DFT results

When Al2MgSi6O16 (P1) is calculated with r2SCAN, the energy spacing of the two uppermost valence bands is 0.03 eV. We ran r²SCAN+rVV10 on Tc2MgO8 (P-3m1) and found that its energy spacing of the two uppermost valence bands is 0.00 eV. When Rb3Cl2F (Immm) is calculated with r²SCAN+rVV10, the energy spacing of the two uppermost valence bands is 0.00 eV. We ran r2SCAN on TiRa3O5 (I4/mcm) and found that its energy spacing of the two uppermost valence bands is 0.00 eV. When WCs2Br4F2 (I4/mmm) is calculated with r²SCAN+U+rVV10, the energy spacing of the two uppermost valence bands is 1.48 eV. When AuRbI2Br2 (P21/c) is calculated with r²SCAN+rVV10, the energy spacing of the two uppermost valence bands is 0.00 eV. We ran r2SCAN on Cs2ZnOs(CN)6 (Fm-3m) and found that its energy spacing of the two uppermost valence bands is 0.00 eV. When Rb4Mg3F10 (I4/mmm) is calculated with r2SCAN, the energy spacing of the two uppermost valence bands is 0.00 eV. When Bi3Mg3La (R-3) is calculated with r²SCAN+rVV10, the energy spacing of the two uppermost valence bands is 0.00 eV. We ran r2SCAN on CdTa(BF4)F6 (P21/c) and found that its energy spacing of the two uppermost valence bands is 0.00 eV. When Rb5BrCl4 (C2/m) is calculated with r²SCAN+rVV10, the energy spacing of the two uppermost valence bands is 0.04 eV. When Na2ZrMo3O12 (C2/c) is calculated with r2SCAN, the energy spacing of the two uppermost valence bands is 0.00 eV.